Calculated properties

Within r²SCAN-D4//ωB97X-D3(BJ), the protolytic ligand exchange Zr(N(CH3)2)4 + HI → Zr(N(CH3)2)3I + HN(CH3)2 in the gas phase (remark: the same calculation in ωB97M-V missed its lab check on transition metals' reaction enthalpies) is found to have an enthalpy change from reactants to products at 298 K of -117.2 kJ mol⁻¹.

a substitutional fluorine impurity (F_O) in low-density (5.24 g cm⁻³) amorphous InGaZnO4 (in place of an O atom that was bonded to two Zn (1.99, 2.00 Å) and two In (2.05, 2.16 Å)) was studied in HSE06 (relaxed in HSE06) (remark: a learned potential made the glass; not checked against measurements; one site in one model; includes a lasting rearrangement of the glass), where its reaction energy for filling the oxygen vacancy with ½F2 (charge state 0 → +1, Fermi level at the CBM, negative if favorable) equals -4.27 eV and its reaction energy for filling the oxygen vacancy with ½F2 (charge state +2 → +1, Fermi level at the CBM, negative if favorable) equals -4.81 eV.

Within HSE06, a Se-for-O substitution (SeO) in m-HfO2 (charge +1, spin 1/2, on the O site with 3 Hf at a mean 2.08 Å, about C1 symmetry, nucleus: O with 3 Hf at 2.08 to 2.16 Å, 3.02 Å from the atom with the most spin) (remark: this charge is never the stable one) is found to have a ¹⁷O isotropic hyperfine coupling constant of -7.63 MHz, an anisotropic part b of the ¹⁷O hyperfine interaction (A∥ = a_iso + 2b) of -3.96 MHz, a quadrupolar coupling constant χ of oxygen-17 of 1.87 MHz, a quadrupole asymmetry parameter of 0.31, a net spin within the atom's Voronoi cell of 0.027 electrons and a spin-up minus spin-down s occupation in the atom's PAW sphere of 0.001 electrons.

A Se-for-O substitution (SeO) in bixbyite In2O3 (total spin moment of 1 μB in the +3 charge state and 0 μB in the +2 charge state, with a metastable structure in the +2 charge state) was studied in r²SCAN (remark: it has rearranged away from the named sites; one charge is never the lowest (negative U); such barriers missed their lab check, and real ones can be far lower), where its classical electron capture barrier at charge +3 from the configuration coordinate diagram equals 0.00 eV and its Marcus-theory energy barrier to electron capture, initial charge +3 equals 0.00 eV.

Within r²SCAN, a S–Sb defect pair (SGe–SbGe) in Ge (ground-state configuration in each charge state) is found to have a lowest eigenvalue of the elastic dipole tensor in charge state +1, with the Fermi level at the VBM (positive for lattice expansion) of 2.0 eV, an intermediate principal value of the elastic dipole tensor (positive = expansive) for charge state +1, Fermi level at the VBM of 2.0 eV and a maximum principal elastic dipole, charge +1, E_F − E_VBM = 0 (positive for expansion) of 13.7 eV.

A Rh-for-Ge substitution (RhGe) in rutile GeO2 (P42/mnm, no. 136) (charge -1, atom: O with 2 Ge at 1.84 to 1.85 Å and 1 Rh at 1.99 Å, 2.0 Å from the defect) was studied in r²SCAN ΔSCF (remark: such values missed their lab check), where its binding-energy shift of the O 1s photoemission peak from its position in the defect-free material equals -0.78 eV, its initial-state term of ΔE_B(O 1s) (defective minus perfect crystal) equals -0.67 eV and its final-state term of the O 1s CLS (referenced to the defect-free bulk) equals -0.11 eV.

cubic Au (Fm-3m, no. 225) (fully relaxed (111)[1-10] shear deformation) was studied in r²SCAN, where its ε_⊥ (normal to the slip plane) at shear strain γ = 9.4% equals 1.1 %, its ε_⊥ (normal to the slip plane) at shear strain γ = 10.5% equals 1.4 % and its ε_⊥ (normal to the slip plane) at shear strain γ = 14% equals 2.2 %.

A Ga–Ta defect pair (GaHf–TaHf) in HfZrO4 (Pc, no. 7) (polar orthorhombic phase, Hf and Zr in alternate (001) planes, charge +1, spin 1/2, about C1 symmetry, nucleus: Zr with 7 O at 2.01 to 2.35 Å, 2.35 Å from the atom with the most spin) was studied in DD-PBE0 on HSE06 geometries (remark: a lower, rearranged state exists; the isotropic part lacks core polarization), where its axial hyperfine parameter b of ⁹¹Zr (defined by A∥ = a + 2b) equals -0.43 MHz.

A Cu–Si defect pair (CuZn–SiZn) in ZnO (charge +2, spin 1/2, about C1 symmetry, nucleus: Cu with 3 O at 1.88 to 1.89 Å, part of the defect and with the most spin) was studied in PBEsol on HSE06 geometries (remark: transition-metal guests' couplings missed their lab check; much of the isotropic part may be the PAW potential's error; the orbital term is left out, and may be large), where its A_iso(⁶³Cu) equals -177 MHz.

the gas-phase abstraction MoH2(EtCp)2 + CH3 → MoH(EtCp)2 + CH4 was studied in ωB97X-D3(BJ), where its q_Hirshfeld(Mo) in product 1 equals 0.36 e, its d(C–H) of the new bond in the second product equals 1.10 Å, its Mayer bond order of the new C-H bond in the second product equals 1.00 and its Hirshfeld charge at the C center of the second product equals -0.17 e.

a free-standing (010) film of 6 cation layers cut from monoclinic (P21/c) ZrO2 (at +3% biaxial strain, bare) was studied in r²SCAN+rVV10 (remark: not checked against measurements), where its diagonal component of the surface stress tensor along the 5.28 Å cell edge (tension positive) equals 2.68 N/m and its shear surface stress along the 5.28 Å cell edge (absolute value) equals 0.16 N/m.

the gas-phase dissociation AlMe2(dmp) → AlMe(dmp) + CH3 (dmp: 3-dimethylaminopropyl) was studied in CCSD(T)//ωB97X-D3(BJ) (remark: not checked against measurements), where its BDE at 0 K equals 3.65 eV.

Within GGA-PBEsol, Zn in an interstitial position (Zn_i) in GaAs (q = +1, spin S = 1/2) (remark: from a small supercell, whose images affect the defect strongly) is found to have a nearest-neighbor Zn–As distance (4 As atoms) of 2.53 Å, a stretching force constant between zinc and each of its 4 nearest arsenic atoms of 3.0 eV/Å², a nearest-neighbor Zn–Ga distance (6 Ga atoms) of 2.91 Å and a stretching force constant between zinc and each of its 6 nearest gallium atoms of 1.4 eV/Å².

Within r²SCAN with HSE06 band edges, Ag on Al's site in Ga3AlP4 (P-43m) (an ordered alloy) is found to have a lowest stable defect charge state of -2 e.

Within r²SCAN+rVV10, a gain peak (mostly the N-H stretch of hydrogen-bonded NH2 bonded to Hf and Si; the lower in wavenumber of 2 such) in the infrared difference spectrum (after less before, reacting groups only, field normal to the surface, 20 cm-1 line width) of the step N-HfCl3* + NH3 → N-HfCl2(NH2)* + HCl (earlier: HfCl4 binds at N-H and loses Cl as HCl) on β-phase Si3N4 (0001) surface with areal densities of 6.0 NH2/nm² and 6.0 NH/nm² (lateral cell size 1.5 nm²) (remark: not checked against measurements; the product may have lower forms) is found to have an increase in I_IR per cell, reported as one line of the same peak amplitude of 19 km/mol.

Within LAK on r²SCAN geometries, an O atom (bonded to 2 Ga and 1 Zn at 1.80 to 1.98 Å) in amorphous gallium-zinc oxide (5:1 Ga:Zn) (defect-free, melt-quenched sample 5) (remark: such values missed their lab check; a learned potential made the glass) is found to have a ¹⁷O quadrupole coupling constant (C_Q) of -5.05 MHz.

Within LAK on r²SCAN geometries, an In atom (bonded to 5 O at 2.05 to 2.41 Å) in amorphous indium-gallium oxide (2:1 In:Ga) (defect-free, melt-quenched sample 5) (remark: such values missed their lab check, which had only other elements; a learned potential made the glass) is found to have a ¹¹⁵In quadrupolar coupling constant C_Q of 307 MHz.

Within transition-state theory with Eckart tunneling on r²SCAN-D4//ωB97X-D3(BJ), the gas-phase ligand exchange SnCl4 + SiH(CH3)3 → SnHCl3 + SiCl(CH3)3 (remark: not checked against measurements) is found to have a log10 k at 100 °C (high-pressure limit, k in cm³ molecule⁻¹ s⁻¹) of -28.6, a log10 k at 200 °C (high-pressure limit, k in cm³ molecule⁻¹ s⁻¹) of -25.6, a log10 k at 300 °C (high-pressure limit, k in cm³ molecule⁻¹ s⁻¹) of -23.6 and a log10 k at 400 °C (high-pressure limit, k in cm³ molecule⁻¹ s⁻¹) of -22.2.

Within rev-vdW-DF2, the SiHCl2/NiSi(111) adsorption system (Ni/Si-terminated, 8.6 CO/nm² preadsorbed) (simulation cell of 1.16 nm² in the surface plane) (remark: the layer rearranges into a higher form than its reference, and a lower one may exist) is found to have a shortest adsorbate-surface Si-Si bond length of 2.38 Å, a d_Cl–Si of the adsorbed species of 2.06 Å and a d_Si–H of the adsorbed species of 1.48 Å.

Within r²SCAN on HSE06 geometries, a La–vacancy defect pair (LaZr–VO) in zircon (ZrSiO4) (charge -2, spin 1/2, about Cs symmetry, nucleus: O with 1 Si at 1.62 Å, 1 Zr at 2.10 Å and 1 La at 2.47 Å, 5.19 Å from the atom with the most spin, mean of 2 alike) is found to have a quadrupolar coupling constant χ of oxygen-17 of -3.59 MHz and a net spin within the atom's Voronoi cell of 0.018 electrons.

Within PBEsol on HSE06 geometries, Cd on Ga's site next to interstitial Li in wurtzite GaN (P63mc) (charge +1, spin 1/2, about Cs symmetry, nucleus: Ga with 4 N at 1.94 to 1.95 Å, 1.95 Å from the atom with the most spin) is found to have an e²qQ/h for ⁶⁹Ga of 6.09 MHz and a net spin within the atom's Voronoi cell of 0.000 electrons.

Within r²SCAN-D4//ωB97X-D3(BJ), the gas-phase dissociative electron attachment e⁻ + Co(CO)2(NO)(NMe3) → Co(CO)2(NMe3) + NO⁻ (remark: not checked against measurements) is found to have a thermochemical threshold at 0 K of 2.30 eV.

the reaction MoO2(acac)2(g) + 6 SiH4(g) → Mo(s) + 2 CH2CCHCCH(g) + 6 SiO(g) + 15 H2(g) (acac: acetylacetonate) was studied in ωB97M(2) with measured sublimation enthalpies (remark: the same calculation in ωB97M-V missed its lab check), where its enthalpy of reaction at 298 K equals 14.75 eV.

A free-standing 0.94 nm diameter [100] nanowire of RhSi (Pnma) (28 atoms per repeat, as Rh14Si14) was studied in PBEsol on rescaled r²SCAN geometries (remark: this method missed its lab check on elements' work functions; partly reconstructed from the ideal cut), where its Φ equals 4.70 eV.

Within r²SCAN+rVV10, the reaction Si-O + NH3 → Si-NH2 + H-O of one molecule with one Si-O bond in amorphous Y2Si2O7 (at one 1.64 Å bond picked as typical, with the attacked Si bonded to 4 O, and the leaving O to 2 Si and 1 Y at angles of 101° and 121° to the bond, at the transition state) (remark: a learned potential made the glass; other bonds change too; the highest of 2 saddles) is found to have a net charge on the attacked Si by Bader partitioning of 3.18 e, a Bader charge of the leaving oxygen of -1.55 e, a q_Bader(N of the molecule) of -1.56 e and a net atomic charge of the transferred H from Bader analysis of 0.53 e.

Within r²SCAN, an In atom (bonded to 5 O and 1 H; to 6 O without the defect; 2.23 Å from the defect) at an O vacancy holding one H (charge +1; as H on metal; the missing O was bonded to 2 In, 1 Ga and 1 Zn; nearest metals Ga at 2.1 Å, In at 2.2 Å, Zn at 2.3 Å, In at 2.9 Å and Ga at 3.5 Å) in amorphous In-Ga-Zn oxide (In:Ga:Zn = 2:3:1) (remark: not checked against measurements; a learned potential made the glass; without the cell's charged background, about 0.2 eV higher per unit of positive charge; with the core hole its sign may differ) is found to have an In 1s binding energy shift without final-state effects, relative to the In average in the defect-free film of 0.49 eV and an initial-state In 1s core-level shift (CLS) from the same atom's binding energy in the pristine structure of 0.36 eV.

Within rev-vdW-DF2, CH2CHCH2-precovered Rh(211) (2.8 CH2CHCH2 per nm²) with adsorbed CH3 (simulation cell of 1.07 nm² in the surface plane) (remark: this method missed its lab check on clean surfaces) is found to have a chemisorption or physisorption energy (negative if bound) of -2.00 eV and a change in adsorbate binding energy from the clean surface (positive = weakened, negative = strengthened) of 0.42 eV.

P on Al's site in Al8SbAs7 (F-43m) (an ordered alloy, on the 16e site with 3 As + 1 Sb neighbours at a mean 2.49 Å) was studied in HSE06, where its (2+/+) level relative to the valence band maximum equals 0.70 eV, its (2+/+) level's depth below the conduction band minimum equals 0.96 eV, its (+/0) level relative to the valence band maximum equals 1.06 eV and its (+/0) level's depth below the conduction band minimum equals 0.60 eV.

Within r²SCAN+rVV10//rev-vdW-DF2, WOCl4 adsorbed on the silicon-terminated (112) face of tetragonal WSi2 already covered with 6.4 chlorine atoms per square nanometer (simulation cell of 1.24 nm² in the surface plane) (remark: the same calculation in rev-vdW-DF2 missed its lab check on clean surfaces; the surface itself rearranges; an adsorbed state may be short-lived; the layer has a lower arrangement that the search missed; may include a further rebuilding of the surface; the clean surface was searched harder than the layer; it binds differently on the clean surface) is found to have a change in adsorbate binding energy from the clean surface (positive = weakened, negative = strengthened) of 2.05 eV.

Within harmonic transition-state theory on optB88-vdW//rev-vdW-DF2, Si3H8* → SiH3SiHSiH3* + H* over RuSi(110) in the CsCl structure type, Ru/Si-terminated, carrying 6.2 CO/nm² (simulation cell of 0.97 nm² in the surface plane) (remark: the same calculation in rev-vdW-DF2 missed its lab check on clean surfaces' barriers; it may split as it lands; the barrier may be too high, as the path starts above the reactants' lowest state) is found to have a decadic logarithm of the forward rate coefficient in s⁻¹ at 200 °C of 4.3, a decadic logarithm of the forward rate coefficient in s⁻¹ at 300 °C of 5.8 and a decadic logarithm of the forward rate coefficient in s⁻¹ at 400 °C of 6.9.

A Cu-for-La substitution (CuLa) in hexagonal La2O3 (spin state with total moment 0 μB for defect charge 0 and 1 μB for defect charge -1) was studied in HSE06 (remark: it has rearranged away from the named sites; such values missed their lab check), where its Franck–Condon shift d_FC in charge state 0, from the geometry of charge state -1 equals 1.22 eV, its electron–phonon coupling strength (Huang–Rhys factor) in charge state 0, from the geometry of charge state -1 equals 28, its effective phonon energy at charge 0, 0/-1 configuration coordinate equals 39 meV, its Franck–Condon shift d_FC in charge state -1, from the geometry of charge state 0 equals 1.28 eV, its electron–phonon coupling strength (Huang–Rhys factor) in charge state -1, from the geometry of charge state 0 equals 34 and its effective phonon energy at charge -1, 0/-1 configuration coordinate equals 33 meV.

Within r²SCAN on HSE06 geometries, a Ga–N defect pair (GaAl–NO) in alpha-Al2O3 (R-3c, no. 167) (charge 0, spin 1/2, about C1 symmetry, nucleus: O with 4 Al at 1.87 to 2.03 Å, 2.69 Å from the atom with the most spin) (remark: in a test radical the isotropic part was over 25% off the all-electron value) is found to have a ¹⁷O isotropic hyperfine coupling constant of -16.3 MHz and an anisotropic part b of the ¹⁷O hyperfine interaction (A∥ = a_iso + 2b) of -7.93 MHz.